DFT results

With r2SCAN, we obtain for Cu2Si2As3P (C2) a highest lattice vibrational frequency of 443 cm^-1, a phonon band center of 219 cm^-1, a θD (from mean phonon frequency) of 420 K, a maximum phonon gap width Δω_max of 37 cm^-1, an energy of zero-point lattice vibrations of 40.7 meV per atom and a cV(298 K) of 0.407 J/(g K).